compound & theory & remark & result \\
\hline
niobium(110) [Im3̄m] on an yttrium fluoride (111) [Pnma] substrate & r2SCAN+rVV10 & this method failed a lab check: work of separation & work of separation 0.95 J/m² \\
amorphous Sc₀.₆Ti₀.₄O₁.₇–monolayer molybdenum disulfide interface & r2SCAN & a learned potential made the glass; this method failed its lab check & insulator density 3.516 g/cm³; insulator's optical permittivity 4.293 \\